DFT results

[TM] CsPtO6I (space group P312, no. 149): V/N = 17.7 Å³ per atom
[WC] Cs2LiInCl6 (space group Fm-3m, no. 225): average electron effective mass = 0.48 m0